Computed values

Formula; Case; Theory; Remark; Result
aqueous-phase scission of the Si-C linkage by F⁻ in the Si(OSiH3)(OH)2-CH3 cluster representing a low-κ organosilicate dielectric; microsolvated by 3 extra waters, 1 mol/L etchant, associative route; ωB97M-V/C-PCM//B3LYP-D4; "this method missed its lab check; the change with temperature is unreliable"; log10 of the per-bond transition state theory rate in s⁻¹ at 80 °C in 1 M etchant -12.2
the aqueous cleavage of the Si-C bond of SiF3-CH3 (a cluster model of a low-k organosilicate) by HF; 2 further explicit waters, etchant at 1 mol/L, associative path; ωB97M-V/C-PCM//B3LYP-D4; "this method missed its lab check; the change with temperature is unreliable"; log10 of the per-bond transition state theory rate in s⁻¹ at 80 °C in 1 M etchant -11.3
aqueous cleavage of the Si-H bond of Si(OSiH3)(SiH3)(OH)-H (a cluster model of silicon with oxygen) by F⁻; microsolvated by 3 extra waters, 1 mol/L etchant, associative route; PBE0-D3(BJ)/SMD//B3LYP-D4; "this method missed its lab check; the change with temperature is unreliable"; log10 of the per-bond transition state theory rate in s⁻¹ at 80 °C in 1 M etchant 2.0
the aqueous cleavage of the Si-N bond of SiH(NH2)2-NHSiH3 (a cluster model of hydrogen-rich nitride or polysilazane) by HF; 3 further explicit waters, etchant at 1 mol/L, associative path; ωB97M-V/C-PCM//B3LYP-D4; "this method missed its lab check; the change with temperature is unreliable; probably overstates the barrier, as another protonated group would leave first; ωB97M-V's Si-N barriers are far below those from measured etch rates"; log10 of the per-bond transition state theory rate in s⁻¹ at 80 °C in 1 M etchant 2.8
aqueous cleavage of the Si-O bond of Si(OH)2-O in the ring Si(OH)2O(Si(OH)2O)2 (a cluster model of strained SiO2) by H3PO4; microsolvated by 3 extra waters, 1 mol/L etchant, associative route; PBE0-D3(BJ)/SMD//B3LYP-D4; "this method missed its lab check; the change with temperature is unreliable"; "log10 of the per-bond transition state theory rate in s⁻¹ at 80 °C in 1 M etchant 0.8; log10 of the per-bond transition state theory rate in s⁻¹ at 160 °C in 1 M etchant 0.6"
the aqueous cleavage of the Hf-N bond of Hf(OH)3-NHHf(OH)3 (a cluster model of the oxidised surface of a nitride of Hf) by HF; 3 further explicit waters, etchant at 1 mol/L, a path on which the metal first binds the new group; LC-ωPBE-D3(BJ)/SMD//B3LYP-D4; "this method missed its lab check; the change with temperature is unreliable; rough, as its top isn't a saddle; the metal has fewer neighbors than in many solids, so may react far more easily than its film; the metal may hold too few waters; ωB97M-V's barriers on metals are below measured ones; forms with a further bridge, which can be much lower, were left out"; log10 of the per-bond transition state theory rate in s⁻¹ at 80 °C in 1 M etchant 6.2
the aqueous cleavage of the Si-N bond of Si(NHSiH3)F2-NHSiH3 (a cluster model of silicon nitride) by water; 3 further explicit waters, in pure water, associative path; PBE0-D3(BJ)/SMD//B3LYP-D4; "this method missed its lab check; the change with temperature is unreliable; ωB97M-V's Si-N barriers are far below those from measured etch rates"; "per-bond log10 TST rate (rate in s⁻¹) in water alone at T = 80 °C 6.0; per-bond log10 TST rate (rate in s⁻¹) in water alone at T = 160 °C 5.8"
cleavage of the Si–N bond of the silicon nitride cluster model Si(OH)3-N(SiH3)2 by NH3 in aqueous solution; microsolvated by 3 extra waters, 1 mol/L etchant, associative route; PBE0-D3(BJ)/SMD//B3LYP-D4; "this method missed its lab check; the change with temperature is unreliable; ωB97M-V's Si-N barriers are far below those from measured etch rates"; log10 of the per-bond transition state theory rate in s⁻¹ at 80 °C in 1 M etchant -5.6
Si–Si bond cleavage by water in the Si cluster model SiH2(OH)-SiF3 in the aqueous phase; associative mechanism, in pure water, 3 extra water molecules treated explicitly; LC-ωPBE-D3(BJ)/SMD//B3LYP-D4; "this method missed its lab check; the change with temperature is unreliable"; "per-bond log10 TST rate (rate in s⁻¹) in water alone at T = 80 °C 2.4; per-bond log10 TST rate (rate in s⁻¹) in water alone at T = 160 °C 2.9"
aqueous Ge–H oxidation of GeH3-H with peracetic acid as the oxidant; single-step oxidation in 1 M etchant, 3 extra water molecules treated explicitly; PBE0-D3(BJ)/SMD//B3LYP-D4; "this method missed its lab check; the change with temperature is unreliable; B3LYP-D4 and ωB97M-V disagree, so the saddle may be misplaced; ωB97M-V's barriers for Ge and SiGe are far above those from measured etch rates"; log10 of the per-bond transition state theory rate in s⁻¹ at 80 °C in 1 M etchant -3.7
cleavage of the Si–C bond in Si(OH)3-CH2SiH3 (model cluster for SiC or SiCO) by aqueous HF2⁻; 1 further explicit water, etchant at 1 mol/L, associative path; DLPNO-CCSD(T)/CBS//B3LYP-D4 plus ωB97M-V/SMD solvation; "this method missed its lab check; the change with temperature is unreliable; B3LYP-D4 and ωB97M-V disagree, so the saddle may be misplaced; with so few waters the separated reactants lie too high, so the etchant seems too reactive"; log10 of the per-bond transition state theory rate in s⁻¹ at 80 °C in 1 M etchant -8.9
aqueous cleavage of the Si-O bond of SiF2-O in the ring SiF2O(SiH2O)3 (a cluster model of SiO2) by HF2⁻; microsolvated by 3 extra waters, 1 mol/L etchant, associative route; ωB97M-V/C-PCM//B3LYP-D4; "this method missed its lab check; the change with temperature is unreliable"; log10 of the per-bond transition state theory rate in s⁻¹ at 80 °C in 1 M etchant 7.3
cleavage of the Si–C bond in Si(CH2SiH3)F2-CH2SiH3 (model cluster for SiC or SiCO) by aqueous HF2⁻; microsolvated by 3 extra waters, 1 mol/L etchant, associative route; PBE0-D3(BJ)/SMD//B3LYP-D4; "this method missed its lab check; the change with temperature is unreliable"; log10 of the per-bond transition state theory rate in s⁻¹ at 80 °C in 1 M etchant -10.1
the aqueous cleavage of the Si-O bond of Si(OH)2F-OSiH3 (a cluster model of SiO2) by OH⁻; 1 further explicit water, etchant at 1 mol/L, associative path; ωB97M-V/C-PCM//B3LYP-D4; "this method missed its lab check; the change with temperature is unreliable; with so few waters the separated reactants lie too high, so the etchant seems too reactive"; log10 of the per-bond transition state theory rate in s⁻¹ at 80 °C in 1 M etchant 6.2
the aqueous oxidation of the Si-H bond of SiH(SiH3)2-H (a cluster model of silicon) by ClO⁻; 3 further explicit waters, etchant at 1 mol/L, multistep oxidation; ωB97M-V/C-PCM//B3LYP-D4; "this method missed its lab check; the change with temperature is unreliable"; log10 of the per-bond transition state theory rate in s⁻¹ at 80 °C in 1 M etchant -2.4
silicon nitride wet-etch step in which aqueous HF with acetic acid breaks the Si-N bond of the model cluster Si(NH2)3-N(SiH3)2; 3 additional explicit water molecules, 1 M preassociated etchant, associative pathway; r2SCAN-D4/SMD//B3LYP-D4; "this method missed its lab check; the change with temperature is unreliable; probably overstates the barrier, as another protonated group would leave first; another path, with a much lower barrier, may be taken instead; ωB97M-V's Si-N barriers are far below those from measured etch rates"; log10 k (Eyring, per bond, k in s⁻¹, 80 °C, 1 M preassociated etchant) 0.5